Computed values

[r²SCAN on HSE06 geometries] HfSiO4 (hafnium orthosilicate) in I41/amd, (Va_O + Va_O) complex, charge -3, spin 1/2, about C1 symmetry, nucleus: O with 1 Si at 1.71 Å and 2 Hf at 2.08 to 2.17 Å, 3.76 Å from the atom with the most spin (remark: the sign means little, as η is near 1): C_Q(¹⁷O) = 2.33 MHz
[harmonic transition-state theory on r²SCAN+rVV10//rev-vdW-DF2] the reaction CH3CCHCCH2* → CH3CCHCCH* + H* on Co/Si-terminated CoSi(100) (remark: the same calculation in rev-vdW-DF2 missed its lab check on barriers; the slab's lower magnetic state isn't used): log10 of the forward rate constant in s⁻¹ at 200 °C = 10.7, log10 of the forward rate constant in s⁻¹ at 300 °C = 11.1, log10 of the forward rate constant in s⁻¹ at 400 °C = 11.4, log10 of the backward rate constant in site⁻¹ s⁻¹ at 300 °C and unit coverages = 9.6
[ωB97M-V//ωB97X-D3(BJ)] gaseous SnHBr3, name: tribromohydridotin: energy change on structural relaxation of the cation after vertical ionization = -0.81 eV, E(anion//anion) − E(anion//neutral) = -1.28 eV
[r2SCAN] Si (Fd-3m) with B on 0.463% of the Si sites (2.3×10²⁰ cm⁻³), periodic array of neutral dopants, at the undoped r2SCAN lattice, no spin-orbit coupling (remark: not checked against measurements): doped-to-undoped band velocity ratio at the Fermi surface, corrected for supercell band folding = 0.99, spectral weight retained by the unfolded band at E_F = 99 %, relative B weight in the band's Fermi-surface states = 0.9 %, fraction of the band on the replaced host atom prior to doping, at the Fermi surface = 0.5 %
[PBEsol ΔSCF on r²SCAN+rVV10 geometries] bare RuO2(110) surface, surface O atom (bonded to 3 Ru; 1.2 Å below the surface's top heavy atom; one of 12 alike): binding energy of the O 1s photoemission line (zero at the Fermi level, calibrated using one measured line) = 530.06 eV, O 1s BE shift from the substrate signal = 0.22 eV
[DD-RSH-CAM] wurtzite cadmium sulphide in P63mc, Cr_Cd center (remark: less sure for a partly filled d or f shell; this method missed its lab check): ε(+/0) − E_v = 0.80 eV, E_c − ε(+/0) = 2.01 eV; vs observed: CdS (P63mc): defect level above the valence band = 1.47 eV (for Cr, donor (0/+), substitutional on cation site)
[r²SCAN+rVV10] halite-type AlN with dysprosium replacing 33.3% of the host cations, zero stress, one Al32Dy16N48 special quasirandom structure (SQS): average QTAIM atomic charge of Al = 2.49 e, average QTAIM atomic charge of Dy = 1.90 e, average QTAIM atomic charge of N = -2.29 e
[r2SCAN] GaAs (gallium(III) arsenide) in F-43m, ordered alloy with Be substituting for 1 of 8 Ga atoms, F-43m Ga7BeAs8 cell, zero net charge, (111)[11-2] shear deformation with all other strains free to relax: ε_⊥ (normal to the slip plane) at shear strain γ = 1.4% = 0.0 %, ε_⊥ (normal to the slip plane) at shear strain γ = 3.5% = 0.0 %, ε_⊥ (normal to the slip plane) at shear strain γ = 7% = -0.1 %, ε_⊥ (normal to the slip plane) at shear strain γ = 10.5% = -0.1 %, ε_⊥ (normal to the slip plane) at shear strain γ = 14% = -0.1 %, ε_⊥ (normal to the slip plane) at shear strain γ = 17.5% = -0.2 %
[r²SCAN ΔSCF] amorphous GaZnO_x (Ga/Zn = 1/1), Zn atom (neighbours O at 1.80, 1.88 and 1.98 Å; nearest metal Zn at 2.71 Å; 2.51 Å from the defect) at an O vacancy (charge +2; the missing O was bonded to 2 Ga and 2 Zn; nearest metals Ga at 1.8 Å, Ga at 2.4 Å, Zn at 2.5 Å, Zn at 2.8 Å and Zn at 2.8 Å) (remark: not checked against measurements; a learned potential made the glass; includes a lasting rearrangement of the glass; without the cell's charged background, about 0.2 eV higher per unit of positive charge): Zn 2p core-level binding energy shift relative to the Zn average in the defect-free film = 0.42 eV
[r²SCAN-D4//ωB97X-D3(BJ)] gas-phase dissociative electron attachment e⁻ + Rh(C5Me5)(cod) → Rh(C5Me5)⁻ + cod, cod: 1,5-cyclooctadiene (remark: not checked against measurements): thermodynamic energy threshold E_thr at 0 K = 3.30 eV
[ωB97X-D3(BJ)] gaseous Ta(SiMe3)F4⁺, doublet, rearranged, cation of: tetrafluoro(trimethylsilyl)tantalum: ZPVE = 3.303 eV
[ωB97M-V//ωB97X-D3(BJ)] gas-phase dissociative ionization e⁻ + InMe2(SiMe3) → InMe(SiMe3) + CH3⁺ + 2 e⁻ (remark: not checked against measurements): thermodynamic energy threshold E_thr at 0 K = 12.43 eV
[r2SCAN] Ru atom inserted into amorphous La2Si2O7, charge -1, Fermi level at the gap centre, ⟨lowest-energy site⟩ averaged over the simulation cells (remark: not checked against measurements; a learned potential made the glass): E_sol (ref. bulk Ru) = 4.58 eV, solution energy relative to a free Ru atom = -1.69 eV
[B2GP-PLYP-D3(BJ)//ωB97X-D3(BJ)] polar dissociation of an isolated MgBr(NH2) molecule to MgBr⁺ and NH2⁻ by electron impact (remark: not checked against measurements): thermodynamic energy threshold E_thr at 0 K = 10.46 eV
[LAK on r²SCAN geometries] amorphous InGaZnO4, O atom (bonded to 1 In and 2 Ga; 2.55 Å from the defect) at an O vacancy holding one H (charge -1; as H on metal; the missing O was bonded to 3 In and 1 Ga; nearest metals In at 1.6 Å, In at 1.8 Å, In at 2.2 Å, Zn at 3.5 Å and Ga at 3.6 Å) (remark: such values missed their lab check; a learned potential made the glass; metals trap two of the electrons, and in HSE06 such forms are almost never as stable as charge +1; the sign means little, as η is near 1): nuclear quadrupole coupling constant C_Q of ¹⁷O = 4.41 MHz
[r²SCAN ΔSCF] beta-gallium(III) oxide in C2/m, (C_O + N_O) complex, charge +3, on the O site with 3 Ga at 1.84 to 1.94 Å, atom: N with 1 C at 1.29 Å and 2 Ga at 1.97 to 2.06 Å, part of the defect (remark: such values missed their lab check): N 1s BE shift referenced to the nitrogen-on-oxygen defect with charge -1 = 3.61 eV, initial-state term of ΔE_B(N 1s) (reference: N on the O site, defect charge -1) = 3.31 eV, final-state contribution to the N 1s core-level shift relative to N on the O site in charge state -1 = 0.30 eV